First-principles data

gas-phase silylation reaction SiH₃N(CH₃)₂ + Si₂Cl₆ → SiH₃SiCl₃ + SiCl₃N(CH₃)₂
functional: transition-state theory with Eckart tunneling on PW6B95-D3(BJ)//ωB97X-D3(BJ)
remark: not checked against measurements
log10 of the rate constant in cm³ molecule⁻¹ s⁻¹ (100 °C, high-pressure limit): -31.9
log10 of the rate constant in cm³ molecule⁻¹ s⁻¹ (200 °C, high-pressure limit): -28.7
log10 of the rate constant in cm³ molecule⁻¹ s⁻¹ (300 °C, high-pressure limit): -26.5
log10 of the rate constant in cm³ molecule⁻¹ s⁻¹ (400 °C, high-pressure limit): -25.0